Calculated properties

AuPd [R3̄m] | SCAN (remark: doubtful: the k-mesh, or the interpolation on it, may be too coarse) | density of states within about 0.4 eV of the Fermi level 0.876 states/eV per atom
GaNiZr₄ [P4/mcc], under 6 GPa pressure | WC+SOC | calculated band gap 0.00 eV
C₁₂H₁₆CdN₂S₈ [C2/m] | HSE06+D3(BJ) (remark: doubtful) | hole mass (harmonic mean over directions) 2.909 m_e
SnS₂ [R3̄m], cell parameters taken from SnSe₂ | r2SCAN+D3(BJ) | elastic constant C33 3.01 GPa | elastic constant C44 5.25 GPa | Poisson's ratio (Hill average) 0.132